Simulation summary

Formula  Method  Remark  Result
O_i defect in amorphous Ga-Zn oxide, cation ratio Ga:Zn = 2:1  HSE  a learned potential made the glass; not checked against measurements, and a related check on crystals missed  SD of the (0/-2) CTL over sites 0.19 eV; intersite standard deviation of the height of the (0/-2) level above the top of the valence band 0.30 eV
an O vacancy in amorphous Al-Sn-Zn oxide (Al:Sn:Zn = 1:2:4)  r²SCAN  a learned potential made the glass; not checked against measurements; the RPA puts such levels lower in energy  SD of the (+2/0) CTL over sites 0.31 eV; SD of the (+2/0) CTL over sites, with any downhill hop taken in both charge states 0.26 eV; site-to-site spread (SD) of the +2/0 CTL, both charge states held at one site 0.33 eV
an O vacancy in amorphous In-Ga-Zn oxide (In:Ga:Zn = 4:1:1)  HSE  a learned potential made the glass; not checked against measurements; the RPA puts such levels lower in energy; some of its traps are shallow in r2SCAN, and may ionise in a larger cell; leaves out sites that trap nothing; at some sites another trap is over 1 eV lower  SD of the (+2/0) CTL over sites, with any downhill hop taken in both charge states 0.27 eV
an O vacancy in amorphous In-Zn oxide (In:Zn = 2:1)  HISS  a learned potential made the glass; not checked against measurements; some of its traps are shallow in r2SCAN, and may ionise in a larger cell; leaves out sites that trap nothing; at some sites another trap is over 1 eV lower  SD of the (+2/0) CTL over sites 0.33 eV; SD of the (+2/0) CTL over sites, with any downhill hop taken in both charge states 0.32 eV
O interstitial in amorphous In2O3  HSE  a learned potential made the glass; not checked against measurements, and a related check on crystals missed  SD of the (0/-2) CTL over sites 0.21 eV; intersite standard deviation of the height of the (0/-2) level above the top of the valence band 0.26 eV
V_O defect in amorphous In-Sn-Zn oxide, In/Sn/Zn = 3/1/2  DD-PBE0  a learned potential made the glass; not checked against measurements; some of its traps are shallow in r2SCAN, and may ionise in a larger cell; leaves out sites that trap nothing; at some sites another trap is over 1 eV lower  SD of the (+2/0) CTL over sites 0.25 eV; SD of the (+2/0) CTL over sites, with any downhill hop taken in both charge states 0.28 eV; site-to-site spread (SD) of the +2/0 CTL, both charge states held at one site 0.24 eV
V_O filled by one H in amorphous In-Nb-O, In:Nb = 5:1  HISS  a learned potential made the glass; not checked against measurements; single trapped electrons weren't searched, and may be lower in hybrids; some of its traps are shallow in r2SCAN, and may ionise in a larger cell  SD of the (+1/-1) CTL over sites 0.30 eV; SD of the (+1/-1) CTL over sites, with any downhill hop taken in both charge states 0.21 eV
V_O filled by one H in amorphous In-Zn-O, In:Zn = 5:1  r²SCAN  a learned potential made the glass; not checked against measurements; the RPA puts such levels lower in energy; some of its traps are shallow in r2SCAN, and may ionise in a larger cell; leaves out sites that trap nothing; at some sites another trap is over 1 eV lower  SD of the (+1/-1) CTL over sites 0.26 eV; SD of the (+1/-1) CTL over sites, with any downhill hop taken in both charge states 0.21 eV